Calculations on the F_O defect in amorphous InGaZnO4 with a low mass density of 5.24 g cm⁻³ (Fermi level at the conduction band minimum, against ½F2 and ½O2) with DD-PBE0 (remark: a learned potential made the glass; not checked against measurements; some of its traps are shallow in r2SCAN, and may ionise in a larger cell) yield a root-mean-square deviation of the formation energy from its site average, charge -1 of 0.39 eV.